First-principles data

According to RPBE ΔSCF on r²SCAN+rVV10 geometries, a surface Mo atom (bonded to 10 Mo, and to Si of the adsorbate; level with the adsorbate-free surface's top heavy atom; one of 2 alike) beside reacted SiH2 (split into SiH (on Mo) and H (on Mo)) on adsorbate-free Mo (110) facet (coverage 0.89 per nm²) (remark: its lab check passed, but had no case like this; other products may be lower) has a Mo 3d5/2 binding energy (referenced to the Fermi level, calibrated to one measured line) of 227.58 eV and a Mo 3d5/2 CLS relative to the substrate component of -0.31 eV.